Computed values

* Zr₃Ti₃BSb₂ [P-62m]: DFT (r2SCAN) calculated band gap 0.00 eV